First-principles data

HfO₆Ti₂ in Cm, #8, neutral Ti vacancy defect (Vac_Ti) (site 1 of 2), 36-atom supercell; DD-RSH-CAM; calculated E_gap (HOMO-LUMO): 2.808 eV; cell spin magnetic moment: 4 μ_B; maximum site-projected spin moment: 0.860 μ_B